DFT results

Crystal  Space group  Case  Theory  Mean nearest-neighbor separation [angstrom]  avg. NN distance at the W site (3 neighbors) [angstrom]
WMoN  R3m  on the lattice of TaMoN  DFT-PBEsol  2.170  2.168